Computed values

Task: estimate the r2SCAN+rVV10 result for orthorhombic MnIn2F6 (space group Imma, #74).
Answer: largest local moment 4.16 Bohr magnetons, magnetization 0.00 T and min(E_non-FM) − E_FM -12 meV per magnetic atom

Task: estimate the r2SCAN meta-GGA result for sinoite (Si2ON2).
Answer: static k value 6
As measured, it has a static permittivity of 6.1 (orthorhombic, ceramic, sintered with Li2O additive).